DFT results

compound & system & method & remark & result \\
\hline
wz-AlN:Mg,Ti with 16.7% Mg and 16.7% Ti as percentages of all cation sites & biaxially strained (-3%) (0001) film, single Al$_{32}$Mg$_{8}$Ti$_{8}$N$_{48}$ SQS, coherent polarization reversal through the layered hexagonal phase & HSE06 on r2SCAN+rVV10 geometries & - & computed band gap (at the transition state) 1.61 eV \\
perovskite CaTiO3 with 4 K for Ca and 4 Nb for Ti in 8 formula units & one quasi-random cell, stress-free, space group P1 & PBEsol & not checked against measurements & computed band gap 1.94 eV \\